Calculations on Fe6AlAsN2 (I-42m) with PET-OMat-S (machine-learned potential) yield a formation energy from the elements of -0.18 eV/atom.

With DFT (PBE), we obtain for the (100) surface of lautite (CuAsS) (thickness t = 11.4 Å) a specific surface energy of 0.33 J/m^2.